r²SCAN predicts that the neutral point defect V$_{Pt}$ (next to 1 Fe, 7 Ni and 4 Pt) in Fe-Pt-Ni compound Fe$_2$Pt$_4$Ni$_5$ (C2/m) (33-atom simulation cell, with respect to the elemental phases) has an E$_f$ of 1.62 eV.

r²SCAN predicts that a neutral La-on-Pt antisite (4-fold site) in La2IrPt3Si4 (P-4m2) (40-atom cell, from the pure elements) has an E$_f$ of 3.61 eV.